B2GP-PLYP-D3(BJ)//ωB97X-D3(BJ) run on gas-phase dissociation AlCpMe2 → AlCpMe + CH3 (remark: not checked against measurements) finished: D_0 = 3.23 eV
ωB97M-V//ωB97X-D3(BJ) run on F atom loss from gaseous HfF₄(AsH₃) to form HfF₃(AsH₃) (remark: not checked against measurements) finished: D_0 = 7.01 eV
PBE0-D3(BJ)//ωB97X-D3(BJ) run on Cl atom loss from gaseous SiFClBr to form SiFBr (remark: not checked against measurements) finished: D_0 = 2.93 eV
r2SCAN-D4//ωB97X-D3(BJ) run on separation of gas-phase In(NCO) into neutral In and NCO fragments (remark: not checked against measurements) finished: D_0 = 4.10 eV
CCSD(T)//ωB97X-D3(BJ) run on vapor-phase CF₃OCF=CF₂ splitting into neutral CF₃OCCF₂ and F fragments, parent molecule: perfluoro(methyl vinyl ether) (remark: not checked against measurements) finished: D_0 = 5.24 eV
B2GP-PLYP-D3(BJ)//ωB97X-D3(BJ) run on gas-phase dissociation AlMe(NMe2) → Al(NMe2) + CH3 (remark: not checked against measurements) finished: D_0 = 1.63 eV
r2SCAN-D4//ωB97X-D3(BJ) run on the gas-phase dissociation TiH2F → TiH2 + F (remark: not checked against measurements) finished: D_0 = 6.38 eV
PBE0-D3(BJ)//ωB97X-D3(BJ) run on the gas-phase dissociation InMe(NEtMe) → In(NEtMe) + CH3 (remark: not checked against measurements) finished: D_0 = 0.80 eV
B2GP-PLYP-D3(BJ)//ωB97X-D3(BJ) run on Cl atom loss from gaseous PCl₃ to form PCl₂ (remark: not checked against measurements) finished: D_0 = 3.18 eV
PBE0-D3(BJ)//ωB97X-D3(BJ) run on cleavage of the C₂H–CN bond in gas-phase HC₃N, parent molecule: cyanoacetylene (remark: not checked against measurements) finished: D_0 = 6.82 eV
ωB97M-V//ωB97X-D3(BJ) run on gas-phase dissociation Si(NHMe) → Si + NHMe (remark: not checked against measurements) finished: D_0 = 4.19 eV
B2GP-PLYP-D3(BJ)//ωB97X-D3(BJ) run on gas-phase dissociation SnMe3(GeH3) → SnMe2(GeH3) + CH3 (remark: not checked against measurements) finished: D_0 = 2.85 eV
PBE0-D3(BJ)//ωB97X-D3(BJ) run on gas-phase dissociation TiCp(OH)3 → TiCp(OH)2 + OH (remark: not checked against measurements) finished: D_0 = 3.86 eV
r2SCAN-D4//ωB97X-D3(BJ) run on the gas-phase dissociation CCl → C + Cl (remark: not checked against measurements) finished: D_0 = 4.30 eV
CCSD(T)//ωB97X-D3(BJ) run on cleavage of the HfCl₂(NH₂)–NH₂ bond in gas-phase HfCl₂(NH₂)₂ (remark: not checked against measurements) finished: D_0 = 4.58 eV
B2GP-PLYP-D3(BJ)//ωB97X-D3(BJ) run on cleavage of the RhF–OH bond in gas-phase RhF(OH) (remark: not checked against measurements) finished: D_0 = 3.40 eV